DFT results

BiCs3Se3 (P213) | r2SCAN+rVV10 | bulk modulus divided by modulus of rigidity 2.07 | longitudinal sound velocity vL 2.05 km/s | transverse sound velocity 1.11 km/s | average sound speed v_avg 1.24 km/s | TD 106 K | κ_min 0.20 W/mK
RbV3O12Se2 (P63) | r2SCAN | r²SCAN energy gap without spin-orbit interaction 2.83 eV
Ga4Ir5Mg (P4/mmm) | r2SCAN | number of 5d electrons per iridium atom in filled states 8.2 | barycentre of the filled part of the Ir 5d band referenced to the Fermi energy -3.28 eV | number of 4s electrons per gallium atom in filled states 1.0 | barycentre of the filled part of the Ga 4s band referenced to the Fermi energy -8.50 eV | number of 4p electrons per gallium atom in filled states 2.2 | barycentre of the filled part of the Ga 4p band referenced to the Fermi energy -5.29 eV
WTa14Ti (Cmmm) | r2SCAN | ⟨q_Bader⟩(Ti) 1.08 e | ⟨q_Bader⟩(Ta) 0.00 e | ⟨q_Bader⟩(W) -1.10 e
Rh3PdPt4 (I4/mmm) | r2SCAN | ε1 at 633 nm -25 | imaginary part of the relative permittivity at 633 nm 26
SnAuSb2 (Cmmm) | r2SCAN+rVV10 | atomic volume 25.4 Å³ per atom
AuCu3-type Pd3Mg | r2SCAN | spectral position of the reflectivity minimum 490 nm | reflectance R(λ_dip) 56 %
V3GaZn2O8 (R-3) | r2SCAN+U | ⟨q_Bader⟩(Zn) 1.34 e | ⟨q_Bader⟩(Ga) 1.98 e | ⟨q_Bader⟩(V) 1.93 e | ⟨q_Bader⟩(O) -1.31 e
TlTaPS5 (C2/m) | r2SCAN+rVV10 | number of 6s electrons per thallium atom in filled states 2.0 | thallium 6s band centre (filled states only, valence band top at zero) -4.79 eV | number of 6p electrons per thallium atom in filled states 0.8 | number of 5d electrons per tantalum atom in filled states 3.7 | number of 3p electrons per phosphorus atom in filled states 2.8 | number of 3p electrons per sulfur atom in filled states 4.4
Li5Si2As4 (C2/m) | r2SCAN | luminous transmittance of a 10 nm thick film 66 % | spectral width of the hyperbolic regime 1.25 eV | mean interband ε″ (800–2500 nm) 0.56
CuBiOSe (P4/nmm) | r2SCAN shifted to the HSE06 gap + spin-orbit coupling | calculated absorption onset relative to the band gap 0.13 eV | direct-transition absorption onset at α = 10 × 10⁴ cm⁻¹ 1.53 eV | optical absorption coefficient for vertical transitions at a wavelength of 589 nm 33 per μm | ideal PCE at 0.5 μm absorber thickness (direct transitions only) 23.6 %
Ir3CaSi2 (Imma) | r2SCAN | imaginary part of the interband dielectric function at 0.5 eV 40 | imaginary part of the interband dielectric function at 0.75 eV 25 | imaginary part of the interband dielectric function at 1 eV 33 | imaginary part of the interband dielectric function at 1.25 eV 22 | imaginary part of the interband dielectric function at 1.5 eV 17 | imaginary part of the interband dielectric function at 2 eV 10
GaZn7 (Fm-3m) | r2SCAN | spectral position of the reflectivity minimum 440 nm | reflectance R(λ_dip) 71 %
Ni2BiNa2O6 (C2/m) | r2SCAN+U | density of states at the Fermi level with spin-orbit coupling 0.22 per eV per atom
AlNb2ZrB8 (P6/mmm) | r2SCAN | zz component of the Zr electric-field-gradient tensor in its principal axis system 4.45 ×10²¹ V/m² | ηQ(Zr) 0.00 | Zr quadrupolar coupling constant CQ (absolute value) 18.9 MHz | frequency of the uppermost Zr NQR line 5.68 MHz | zz component of the Nb electric-field-gradient tensor in its principal axis system 3.16 ×10²¹ V/m² | ηQ(Nb) 0.00
Sr2NiAg (Amm2) | r2SCAN | zz component of the Ni electric-field-gradient tensor in its principal axis system 1.64 ×10²¹ V/m² | ηQ(Ni) 0.35 | Ni quadrupolar coupling constant CQ (absolute value) 6.42 MHz | frequency of the uppermost Ni NQR line 3.27 MHz | zz component of the Ag electric-field-gradient tensor in its principal axis system 6.80 ×10²¹ V/m² | ηQ(Ag) 0.92
TaVMo3 (Cmcm) | r2SCAN | ε1 at 633 nm -1.8 | imaginary part of the relative permittivity at 633 nm 29
Ba2Sr6In (Pm) | r2SCAN | closest Sr–In contact distance 3.39 Å | closest Ba–Sr contact distance 4.12 Å | closest Sr–Sr contact distance 4.18 Å
YNi2P2 (P4/nmm) | r2SCAN (remark: metallic, and in good metals electrons carry most of the heat) | bulk modulus divided by modulus of rigidity 2.17 | longitudinal sound velocity vL 6.29 km/s | transverse sound velocity 3.36 km/s | average sound speed v_avg 3.75 km/s | TD 462 K | κ_min 1.2 W/mK
HgH2S (C2/m) | r2SCAN + spin-orbit coupling | VB spin splitting 0.00 meV | valence-band spin-splitting coefficient α 0.00 eV Å | conduction-band spin splitting Δc 0.00 meV | spin-splitting strength α in the conduction band 0.00 eV Å
SnZn2Sc5 (I4/mcm) | r2SCAN | number of interstitial electrons per formula unit 0.31
InCu2YBa2O7 (P4/mmm) | r2SCAN | formation energy per atom -2.20 eV atom⁻¹
pyrochlore-type In2Si2O7 | r2SCAN | ΔE(VB1–VB2) 0.00 eV
Al3Ir2NiY3 (P-62m) | r2SCAN | zz component of the Al electric-field-gradient tensor in its principal axis system 0.92 ×10²¹ V/m² | ηQ(Al) 0.94 | Al quadrupolar coupling constant CQ (absolute value) 3.27 MHz | frequency of the uppermost Al NQR line 0.873 MHz
Zn3Au (P63/mmc) | r2SCAN | imaginary part of the interband dielectric function at 0.5 eV 60 | imaginary part of the interband dielectric function at 0.75 eV 30 | imaginary part of the interband dielectric function at 1 eV 16 | imaginary part of the interband dielectric function at 1.25 eV 11 | imaginary part of the interband dielectric function at 1.5 eV 10 | imaginary part of the interband dielectric function at 2 eV 29
Hf2UBa3O9 (P-3m1) | r2SCAN+U | spontaneous magnetization 0.10 T
AuPt2Ba2 (C2/c) | r2SCAN | ε1 at 633 nm 5.7 | imaginary part of the relative permittivity at 633 nm 14
Y2MgIn (Fm-3m) | r2SCAN | calculated electronic band gap 0.00 eV
Mn7P4 (P-6m2) | r2SCAN | incompressibility 123 GPa
Sm2OSeF2 (P63/m) | r2SCAN shifted to the HSE06 gap | n(E ⊥ c) at 589 nm 2.15 | c-axis refractive index at 589 nm 2.28
Cs2SiB4S9 (C2) | r2SCAN+rVV10 | average Bader volume of Cs 40.2 Å^3 | average Bader volume of Si 5.8 Å^3 | average Bader volume of B 4.1 Å^3 | average Bader volume of S 30.7 Å^3
TlCuZrS3 (Cmcm) | r2SCAN shifted to the HSE06 gap | refractive index along the a axis at 589 nm 3.24 | refractive index nb at 589 nm 3.19 | c-axis refractive index at 589 nm 3.57